Computed values

| compound | space group | case | theory | theoretical band-gap energy [eV] | expt. |
|---|---|---|---|---|---|
| Cs2CaF4 | I4/mmm, tetragonal | - | vdW-DF-cx | 6.29 | - |
| ScZrSnC | P-6m2, hexagonal | - | HSE06 | 0.00 | - |
| AgF2H | R-3m, rhombohedral | (11-20) surface, 3.7 Å thin film | revTPSS | 2.65 | - |
| Pb2Sn2SeTe3 | C2/m, monoclinic | (100) surface, 14.5 Å thin film | r2SCAN | 0.94 | - |
| wurtzite InN | - | (10-10) surface, 9.2 Å thin film | HSE06 | 1.00 | bulk InN (P63mc): band gap 0.7 eV (300 K, direct) |
| Ti3Ru2Pt | P4/mmm, tetragonal | - | vdW-DF2 | 0.00 | - |
| PbGeSe2 | Cm, monoclinic | - | HSE06 | 0.68 | - |
| Ag2HgGeS3Se | Cm, monoclinic | (010) surface, 7.9 Å thin film | rMS-RPBEl | 1.81 | - |